First-principles data

| compound | symmetry | case | functional | mean distance to the nearest neighbour [Å] | distance between the film's outermost nuclei [Å] | shortest distance between two atoms [Å] |
|---|---|---|---|---|---|---|
| Co-Ni-Cu compound CoNiCu | P3m1, trigonal | (11-20) slab, 4.9 Å thick layer | PBEsol | 2.364 | 3.666 | 2.330 |
| lutetium nickel borocarbide(100) slab | I4/mmm, tetragonal | 6.9 Å thick layer | PBE | 1.827 | 5.420 | 1.456 |